Simulation summary

MACE-MPA-0 (machine-learned potential) gives tetragonal intermetallic TaNi₆Al (P4/mmm) a bulk elastic modulus of 199 GPa.
rVV10 gives rhombohedral barium calcium iodide (BaCa₂I₆) (R3̄m) a bulk elastic modulus of 15 GPa.
GGA-PBEsol predicts that monoclinic MoNAs (C2/m) has a bulk elastic modulus of 126 GPa.
r²SCAN predicts that Nb2Ni3Co (R-3m) has a bulk elastic modulus of 236 GPa.
MACE-MPA-0 (machine-learned potential) predicts that YAgTeSe (Cmm2) has a bulk elastic modulus of 42 GPa.
PBE0-1/3 predicts that orthorhombic Li₂PbSSe₂ (Cmc2₁) has a bulk elastic modulus of 28 GPa.
GGA-PBEsol predicts that LiRhS2 (R-3m) has a bulk elastic modulus of 73 GPa.
HSE predicts that tetragonal titanium zinc silicide (Ti₂ZnSi) (P4/mmm) has a bulk elastic modulus of 125 GPa.
PET-OMat-S (machine-learned potential) gives orthorhombic BaSrMg₂SiGe (Imm2) a bulk elastic modulus of 35 GPa.
PET-OMAD-S (machine-learned potential) gives La4S4TeSe (C2/m) a bulk elastic modulus of 40 GPa.
PET-OMAD-S (machine-learned potential) gives tetragonal intermetallic Zn₄In₃HgAl₄ (I4mm) a bulk elastic modulus of 59 GPa.
GGA-PBEsol predicts that tetragonal molybdenum nickel silicide (Mo₂NiSi₂) (P4/mbm) has a bulk elastic modulus of 236 GPa.
GGA-PBEsol predicts that monoclinic magnesium bismuth arsenide (Mg₂Bi₃As) (C2) has a bulk elastic modulus of 24 GPa.
GGA-PBEsol predicts that Ti4Si3Ge (Cm) has a bulk elastic modulus of 151 GPa.
MACE-MPA-0 (machine-learned potential) gives orthorhombic tin platinum oxide (SnPtO₄) (Cmmm) a bulk elastic modulus of 174 GPa.
r²SCAN gives tetragonal intermetallic CuNbAl₂ (P4/mmm) a bulk elastic modulus of 148 GPa.
GGA-PBEsol gives orthorhombic Mg₂Hg₂Te₃Se (Fmm2) a bulk elastic modulus of 41 GPa.
HSE gives cubic intermetallic Co₃NiAl₈ (Pm3̄m) a bulk elastic modulus of 125 GPa.
PET-MAD-S 1.6 (machine-learned potential) predicts that tetragonal Mg₆SiAl (P4/mmm) has a bulk elastic modulus of 49 GPa.
PET-OMat-S (machine-learned potential) predicts that orthorhombic intermetallic HfTi₂Os₃Al₆ (Imm2) has a bulk elastic modulus of 170 GPa.
GGA-PBEsol predicts that TaW2Ti (C2/m) has a bulk elastic modulus of 236 GPa.
GGA-PBEsol predicts that tetragonal NaBZrO₄ (I4̄) has a bulk elastic modulus of 53 GPa.
PET-OMAD-S+D3(BJ) (machine-learned potential) gives monoclinic beryllium cadmium mercury sulfide (BeCdHgS₃) (Cm) a bulk elastic modulus of 73 GPa.
GGA-PBEsol gives tetragonal cesium magnesium arsenide (CsMg₄As₃) (P4/mmm) a bulk elastic modulus of 28 GPa.